Calculated properties

| crystal | space group | method | result |
|---|---|---|---|
| BiInTa2O8 | P-1, triclinic | r²SCAN | elastic modulus c44 54.6 GPa; elastic modulus c55 76.8 GPa; elastic modulus c66 80.0 GPa; elastic modulus c14 20.2 GPa; elastic modulus c15 2.5 GPa; elastic modulus c16 10.2 GPa |
| TaS4At | P-1, triclinic | r²SCAN+rVV10 | average Bader volume per Ta atom 12.1 Å³; average Bader volume per S atom 25.1 Å³; average Bader volume per At atom 44.1 Å³ |
| Th2ScAl3 | P63/mmc, hexagonal | r²SCAN | interband part of Im ε(ω) at a photon energy of 3 eV 14; interband part of Im ε(ω) at a photon energy of 5 eV 9.1 |
| KICl2 | P21/c, monoclinic | r²SCAN+rVV10 | mean net atomic charge of K from Bader analysis 0.87 e; mean net atomic charge of I from Bader analysis 0.29 e; mean net atomic charge of Cl from Bader analysis -0.58 e |